DFT results

According to PBE, L12 Pd3Au in Pm-3m has a mixing enthalpy (reference states: Au and Pd, both in space group Fm-3m) of -50.09 meV atom⁻¹.
At the SevenNet-l3i5 (machine-learned potential) level, PdAu7 in Fm-3m, cubic shows a mixing enthalpy (reference states: Au and Pd, both in space group Fm-3m) of -41.06 meV atom⁻¹, a Poisson's ratio νH in the Hill approximation of 0.438, a vL (polycrystal) of 3.191 km s⁻¹, a shear sound speed (polycrystalline) of 1.060 km s⁻¹ and an elastic-constant Debye temperature TD of 137.7 K.
At the r2SCAN level, Cu3Au-type PdAu3 shows a mixing enthalpy (reference states: Au and Pd, both in space group Fm-3m) of -87.27 meV atom⁻¹.